First-principles data

Within r2SCAN+rVV10, Si,Ce-codoped polar orthorhombic Hf0.5Zr0.5O2 (Pca2₁) with 3.12% Si and 3.12% Ce on the cation sites (stress-free, one Hf15Zr15SiCeO64 SQS, monodomain, 1 = long axis, 3 = polarization direction with fluorite as the nonpolar reference) is found to have a clamped-ion piezoelectric constant e33 of 0.59 C/m², an internal-strain part of the piezoelectric constant e33 of -1.96 C/m² and a clamped-ion elastic constant C33 of 430 GPa.
Within PBEsol, Fe (Im-3m) (in tension along [110], other stresses relaxed) (remark: past the first instability in PBEsol) is found to have a distance between the Fe-Fe neighbours that the load stretches most (at 30% tensile strain) of 2.863 Å, a distance between the Fe-Fe neighbours that the load stretches most (at 32.5% tensile strain) of 2.905 Å, a distance between the Fe-Fe neighbours that the load stretches most (at 35% tensile strain) of 2.947 Å, a distance between the Fe-Fe neighbours that the load stretches most (at 37.5% tensile strain) of 2.990 Å and a distance between the Fe-Fe neighbours that the load stretches most (at 40% tensile strain) of 3.034 Å.
The gallium-nitrogen pair (Ga_In–N_O) in bixbyite indium oxide (No. 206) (charge +3, spin 1, on the In site with 6 O at a mean 2.19 Å, about C1 symmetry, nucleus: In with 5 O at 2.09 to 2.17 Å, 2.87 Å from the atom with the most spin) was studied in PBEsol on HSE06 geometries (remark: the ground state is unsure), where its quadrupole coupling eQVzz/h of ¹¹⁵In equals 221 MHz and its net spin on the atom (in its Voronoi cell) equals 0.014 electrons.
Within B3LYP-D4/C-PCM, the first transition state in the aqueous oxidation of the Ge-Si bond of GeH2-Si on an edge of a ten-atom cage cut from silicon and capped with H, as on a (100) face, with Si elsewhere (a cluster model of SiGe) by H2O2 (3 further explicit waters, etchant at 1 mol/L, multistep oxidation; at this point: Si-O forms and 2 H transfers) is found to have a Ge-Si distance (bond to the leaving group) of 2.573 Å and a magnitude of the imaginary frequency of 489 cm-1.
Within rev-vdW-DF2, CH2NH on the Al/Ru-terminated (110) surface of RuAl is found to have a shortest bond from adsorbate C to surface Ru of 2.17 Å, a shortest bond from adsorbate H to surface Ru of 1.81 Å, a shortest bond from adsorbate N to surface Al of 1.95 Å, a shortest bond from adsorbate N to surface Ru of 2.19 Å, a longest C-H bond length within the adsorbate of 1.21 Å and a C-N bond length within the adsorbate of 1.40 Å.
The hafnium-hydrogen pair (Hf_Al–H_i) in alpha-alumina (No. 167) (charge -1, spin 1/2, about C1 symmetry, nucleus: O with 4 Al at 1.84 to 1.98 Å, 3.2 Å from the atom with the most spin) was studied in HSE06, where its isotropic ¹⁷O hyperfine coupling a equals -25.0 MHz, its axial ¹⁷O hyperfine coupling b (A∥ = a + 2b) equals -1.98 MHz, its quadrupole coupling eQVzz/h of ¹⁷O equals 2.44 MHz, its field-gradient asymmetry η equals 0.36, its net spin on the atom (in its Voronoi cell) equals 0.033 electrons and its net s spin on the atom (in its PAW sphere) equals 0.003 electrons.
Within DD-PBE0 on HSE06 geometries, Ga on Si's site next to interstitial Cu in α-quartz SiO2 (P3221) (charge -1, spin 1/2, about C1 symmetry, nucleus: O with 2 Si at 1.60 to 1.72 Å and 1 Cu at 2.29 Å, 2.29 Å from the atom with the most spin) (remark: this charge is never the stable one) is found to have an isotropic ¹⁷O hyperfine coupling a of -196 MHz, an axial ¹⁷O hyperfine coupling b (A∥ = a + 2b) of -21.2 MHz, a quadrupole coupling eQVzz/h of ¹⁷O of -4.85 MHz and a net spin on the atom (in its Voronoi cell) of 0.143 electrons.
A Ga atom (with a share of the trapped electrons; neighbours O at 1.85, 1.89 and 1.92 Å; nearest metal Zn at 2.47 Å; 4.17 Å from the defect) at interstitial H (charge -1; as a hydroxyl; nearest metals Zn at 2.4 Å, Ga at 2.4 Å, Zn at 2.5 Å, Zn at 2.7 Å and Zn at 2.7 Å) in amorphous Ga-Zn oxide (Ga:Zn = 1:5) was studied in LAK ΔSCF on r2SCAN geometries (remark: not checked against measurements; a learned potential made the glass; metals trap two of the electrons, and in HSE06 such forms are almost never as stable as charge +1; includes a lasting rearrangement of the glass; without the cell's charged background, about 0.2 eV higher per unit of positive charge), where its core-level Ga 2p binding-energy shift (relative to its element's mean in the defect-free film) equals -0.79 eV.
An O atom (bonded to 2 Ga and 1 Zn; 3.81 Å from the defect) at interstitial H (charge +1; as a hydroxyl; nearest metals Ga at 2.4 Å, Zn at 2.6 Å, Zn at 2.6 Å, Ga at 2.8 Å and Zn at 3.1 Å) in amorphous indium gallium zinc oxide with an atomic ratio of In:Ga:Zn = 1:3:6 was studied in r²SCAN (remark: not checked against measurements; a learned potential made the glass; without the cell's charged background, about 0.2 eV higher per unit of positive charge; with the core hole its sign may differ), where its initial-state O 1s binding-energy shift (relative to its element's mean in the defect-free film) equals 0.00 eV and its initial-state O 1s binding-energy shift (relative to the same atom without the defect) equals 0.09 eV.
the SiF2–NH linkage (Si–N) in the cyclic silicon nitride cluster SiF2NH(SiH2NH)3 cleaved by water in aqueous solution (associative pathway in pure water, 3 extra explicit H2O) was studied in ωB97M-V/SMD//B3LYP-D4 (remark: this method missed its lab check), where its Gibbs energy of the reactant complex relative to the separated reactants (25 °C) equals 24.2 kJ/mol, its Gibbs energy of the first transition state relative to the separated reactants (Si-O forms, 25 °C) equals 38.8 kJ/mol, its Gibbs energy of the first intermediate relative to the separated reactants (adduct, 25 °C) equals 21.7 kJ/mol, its Gibbs energy of the second transition state relative to the separated reactants (H transfer, 25 °C) equals 37.8 kJ/mol, its Gibbs energy of the second intermediate relative to the separated reactants (adduct, 25 °C) equals 17.5 kJ/mol and its Gibbs energy of the third transition state relative to the separated reactants (H transfer, 25 °C) equals 30.4 kJ/mol.
Within r2SCAN+rVV10, wz-GaN with a cation-site Cr concentration of 25% (zero stress, single Ga36Cr12N48 SQS, homogeneous polarization switching via the nonpolar h-BN-like phase) (remark: not checked against measurements; a structure has almost no gap, so the k-mesh may be too coarse; an electronic state is unsure) is found to have a switching barrier of 270.7 meV per formula unit and an energy of the reversed state relative to the start, with the dopants left in place of 2.1 meV per formula unit.
The tungsten-vacancy pair (W_Hf–V_Hf) in HZO (HfZrO4) (No. 7) (spin-1/2 center of approximate C1 symmetry in the -3 charge state, polar o-phase, Hf and Zr ordered on alternate (001) planes) was studied in HSE06, where its net spin on all the Hf atoms equals 0.01 electrons, its net spin on all the O atoms equals 0.22 electrons, its net spin on all the W atoms equals 0.74 electrons and its net spin on all the Zr atoms equals 0.04 electrons.
An ordered monolayer of the amine C18H39N (R-NH2 → RNH2*, R = octadecyl) on pristine ZrN(100) (Γ = 4.77 molecules nm⁻², 1/cell) was studied in optB88-vdW on rev-vdW-DF2 geometries (remark: this kind of calculation missed its lab check; such changes were mostly too negative; noisy by about 0.05 eV; its size may be too small, as electrons can leak through the layer), where its change in work function on coating equals -1.10 eV.
Within r²SCAN, a Ga atom (bonded to 4 O; to 6 O without the defect; 2.49 Å from the defect) at an O vacancy holding one H (charge +1; as H on metal; the missing O was bonded to 3 In and 1 Ga; nearest metals In at 2.0 Å, In at 2.4 Å, Ga at 2.5 Å, In at 2.6 Å and In at 2.8 Å) in amorphous In-Ga oxide (In:Ga = 3:1) (remark: such values missed their lab check; a learned potential made the glass; includes a lasting rearrangement of the glass) is found to have a quadrupole coupling C_Q of ⁷¹Ga of 27.6 MHz and a field-gradient asymmetry η of 0.26.
Within r2SCAN on HSE06 geometries, a ruthenium substitutional on silicon (Ru_Si) in 4H-silicon carbide (4H polytype, charge -1, spin 1/2, on the hexagonal site of Si, about Cs symmetry, nucleus: C with 4 Si at 1.88 to 1.90 Å, 4.77 Å from the atom with the most spin) is found to have a net spin on the atom (in its Voronoi cell) of 0.014 electrons.
Within PBEsol, one Ta adatom on F/TiN(111) (θ_F = 1 ML, F on the sites of the next N layer) (with any surface reaction taken into account) (remark: the same calculation in r2SCAN+rVV10 missed its lab check; it reacts with the surface, and a lower structure may well be missing; an idealized termination) is found to have a binding energy against the free atom (positive if bound) of 4.68 eV.
gaseous Fe(C2Me2)(CO)4 (name: (2-butyne)tetracarbonyliron) was studied in ωB97X-D3(BJ), where its zero-point energy equals 3.303 eV.
Within RPBE//rev-vdW-DF2, the reaction ZnF* + H* → Zn* + HF* on Pt(111) (remark: the path's real top is probably higher; only an estimate, as no saddle converged; the top lies below the separated reactants or products) is found to have an activation barrier from the separately adsorbed reactants of 0.59 eV.
Within r²SCAN, the magnesium-beryllium pair (Mg_Ga–Be_i) in gallium nitride (GaN) (charge +1, Cs symmetry, local vibrational mode: the 5th highest of 8, in a phonon gap) (remark: its lab check passed, but had no case like this) is found to have an isotope shift of the harmonic wavenumber (¹⁵N in place of ¹⁴N at an N 1.71 Å from the defect's Be) of -6.9 cm-1.
the breaking of the Si–O bond by an aqueous H2F3⁻ ion in a Si(NH2)2(OH)-OSiH3 cluster representing silicon oxynitride (3 extra explicit H2O, [etchant] = 1 M, associative pathway) was studied in B3LYP-D4/C-PCM (remark: this method missed its lab check; probably overstates the barrier, as another protonated group would leave first), where its Gibbs energy rise at 25 °C (between the two points that set ωB97M-V's barrier) equals 90.1 kJ/mol.
Within r²SCAN, Ru substituting for Al at the coincidence interface of NiAl(110) with N-terminated wurtzite AlN(000-1) (solute on an Al site, 3.0 Å from the interface, 0.93 nm²/solute, 8:11 matched surface cells, rotated 12.4°, AlN strained by 3.7%/-2.7%) (remark: not checked against measurements; an idealized interface, with no sites tried inside the AlN) is found to have a segregation energy from a substitutional site in bulk NiAl (negative if bound) of -0.34 eV.
Within rev-vdW-DF2, SiHI2 adsorbed on Si-terminated IrSi(011) (axes b < a < c) precovered with 4.4 PF3 per nm² (1.57 nm² surface supercell) (remark: an adsorbed state may be short-lived) is found to have a shortest bond from adsorbate I to surface Ir of 2.81 Å, a shortest bond from adsorbate Si to surface Si of 2.41 Å, a longest I-Si bond length within the adsorbate of 2.56 Å and a Si-H bond length within the adsorbate of 1.48 Å.
transition state 1 of the Si(NH2)2(OH)-NHSiH3 + OH⁻ reaction in water (Si-N cleavage, silicon nitride cluster model) (2 further explicit waters, etchant at 1 mol/L, associative path; at this point: Si-O forms and H transfer) was studied in B3LYP-D4/C-PCM, where its Si-N distance (bond to the leaving group) equals 1.762 Å, its magnitude of the imaginary frequency equals 185 cm-1, its Si-O distance (forming bond) equals 2.434 Å and its angle between the forming bond and the bond to the leaving group equals 178 degrees.
An O atom (neighbours Zn at 1.95 Å (which has 4 O), Zn at 2.00 Å (4 O), In at 2.10 Å (5 O), Zn at 2.45 Å (3 O); 3.34 Å from the defect) at an O vacancy (charge 0; the missing O was bonded to 1 In and 2 Zn; nearest metals Zn at 1.6 Å, Zn at 1.6 Å, In at 1.9 Å, Zn at 3.3 Å and Zn at 3.4 Å) in non-crystalline In-Zn oxide of metal composition In:Zn = 1:2 (broadened by 1 eV, energy scale aligned to the experimental peak of ZnO) was studied in r2SCAN with a full core hole (remark: such values missed their lab check; a learned potential made the glass), where its onset of the O K-edge absorption (where the cross-section reaches 0.25 Mb) equals 531.59 eV, its centroid of the O K-edge absorption (over 528 to 548 eV) equals 538.16 eV, its peak energy of the O K-edge absorption (1st of 2 peaks) equals 534.6 eV and its peak energy of the O K-edge absorption (2nd of 2 peaks) equals 536.2 eV.
An F atom (bonded to Si of the surface) of reacted XeF2 (split into Xe (with no bond to the surface), CH3F (with CH3 from the slab, with no bond to the surface) and F (on Si)) on (111)-oriented silicon with its outermost atoms capped 1:1 by CH3 (adsorbed at a surface density of 0.87 × 10¹⁴ per cm²) was studied in PBEsol ΔSCF on r2SCAN+rVV10 geometries (remark: not checked against measurements; other products may be lower), where its core-level F 1s binding-energy shift (relative to F bonded to Xe in gaseous XeF2) equals -2.05 eV.
the reaction RhCp(CO)2* → RhCp(CO)* + CO* on Rh(211) precovered with 7.9 NH per nm² (1.78 nm² surface supercell) was studied in r2SCAN+rVV10//rev-vdW-DF2 (remark: the same calculation in rev-vdW-DF2 missed its lab check on clean surfaces' barriers; the barrier may be too high, as the path starts above the reactants' lowest state; the slab's lower magnetic state isn't used), where its energy of the transition state relative to the gas-phase reactant equals -2.67 eV and its energy of the transition state less that on the clean surface, both relative to the gas equals 2.53 eV.
The 18 In atoms in amorphous indium gallium zinc oxide with an atomic ratio of In:Ga:Zn = 1:2:1 (melt-quench model no. 6, without defects) was studied in r2SCAN with semicore states (remark: such values missed their lab check, which had only other elements; a learned potential made the glass), where its mean size of the quadrupole coupling C_Q of ¹¹⁵In (over all) equals 236 MHz, its mean size of the quadrupole coupling C_Q of ¹¹⁵In (over the 8 bonded to 5 O) equals 238 MHz and its mean size of the quadrupole coupling C_Q of ¹¹⁵In (over the 9 bonded to 6 O) equals 238 MHz.
Tin impurity atoms dissolved in zirconium carbide (ZrC) (No. 225) (rich limits from the elemental reference phases or the onset of spontaneous vacancy formation, neglecting secondary compound phases) was studied in PBEsol on r2SCAN geometries (remark: not checked against measurements), where its equilibrium activation energy of diffusion as an interstitial, from its most stable site (Zr-rich) equals 7.69 eV and its equilibrium activation energy of diffusion as an interstitial, from its most stable site (C-rich) equals 8.25 eV.
Within r²SCAN, an O atom (bonded to 3 In and 1 Ga; 3.58 Å from the defect) at interstitial H (charge +1; as a hydroxyl; nearest metals Ga at 2.2 Å, Zn at 2.4 Å, Zn at 2.6 Å, Ga at 2.9 Å and In at 2.9 Å) in amorphous indium gallium zinc oxide with an atomic ratio of In:Ga:Zn = 2:1:3 (remark: such values missed their lab check; a learned potential made the glass) is found to have a quadrupole coupling C_Q of ¹⁷O of 2.21 MHz and a field-gradient asymmetry η of 0.88.
Within r2SCAN with a full core hole, an O atom (neighbours Ga at 1.90 Å (which has 5 O), In at 2.10 Å (6 O), In at 2.15 Å (6 O)) in amorphous indium gallium zinc oxide with an atomic ratio of In:Ga:Zn = 3:2:1 (sample 3, generated by quenching, no defect introduced, smeared by 1 eV, energy axis anchored to the peak position measured for ZnO) (remark: such values missed their lab check; a learned potential made the glass) is found to have an onset of the O K-edge absorption (where the cross-section reaches 0.25 Mb) of 531.53 eV, a centroid of the O K-edge absorption (over 528 to 548 eV) of 538.44 eV, a peak energy of the O K-edge absorption (1st of 3 peaks) of 533.3 eV, a peak energy of the O K-edge absorption (2nd of 3 peaks) of 538.3 eV and a peak energy of the O K-edge absorption (3rd of 3 peaks) of 545.0 eV.
the Langmuir–Hinshelwood step TaBr4(ad) + Al(CH3CH(CH2)CH3)3Br(ad) → Ta(CH3CH(CH2)CH3)Br4(ad) + Al(CH3CH(CH2)CH3)2Br(ad) on Al-terminated Al3Ta(110) was studied in rev-vdW-DF2 (remark: this method missed its lab check; a much lower path may exist), where its activation barrier from the separately adsorbed reactants equals 1.77 eV.
P migration by the interstitial mechanism in Ni3Al (Pm-3m) (on the way P takes a site of Ni and pushes that atom out, under 1 bar of P2, as if the solution stayed dilute and no compound formed) was studied in RPBE + harmonic transition-state theory on rescaled r2SCAN geometries and vibrations (remark: not checked against measurements; run without spin, though r2SCAN would give the crystal moments), where its log10 of the permeability in atoms/(m s) (400 °C) equals 8.6 and its log10 of the permeability in atoms/(m s) (800 °C) equals 12.0.